Simulation summary

crystal, space group, theory, isotropic aggregate VS [km/s], θD from the mean sound velocity [K]
Pt8Ni, I4/mmm, DFT (PBEsol), 2.014, 276.4
Ba₃Nb₂SnO₉, P3̄m1, SevenNet-0 (machine-learned potential), 3.264, 441.4
BaSrPt2Sn6, Amm2, SevenNet-l3i5 (machine-learned potential), 1.156, 129.4
V₉Te₂Se₆, P1, MACE-MPA-0 (machine-learned potential), 2.273, 285.2
AgMnBr₃, C2/m, DFT (PBEsol), 1.270, 143.7
Ba₆RuPtPd₈Au₈, P2, PET-OMat-S (machine-learned potential), 1.637, 194.8
CsKTl₂Se₄, I422, r2SCAN meta-GGA, 1.391, 144.3
Zr8AlIn3, Imm2, r2SCAN meta-GGA, 2.724, 323.2
KNa₂Au₃C₆, C2/m, PET-OMat-S (machine-learned potential), 1.978, 237.7
La₃RhZn₃SnGe, P6̄, PET-MAD-S 1.6 (machine-learned potential), 2.115, 246.4
Cd₈SeS₃Te₄, Pm, Stillinger-Weber (force field), 2.139, 229.5
Li3Hg2In3Se3S5, P1, SevenNet-0 (machine-learned potential), 1.698, 192.2
Pd₃Pt₂Ag₃, Amm2, EAM (force field), 1.854, 250.8
Ni₅Co₅Cu, Cm, MACE-MPA-0 (machine-learned potential), 3.413, 508.8
CdSr₃CaO₅, Cm, SevenNet-l3i5 (machine-learned potential), 3.010, 394.7
CaLaRh2Sn4, P-1, PET-OMat-S (machine-learned potential), 1.877, 218.7